According to r2SCAN+D4, Sb3Te2 (R-3m) has a density of states within about 0.4 eV of the Fermi energy of 0.481 states/eV per atom.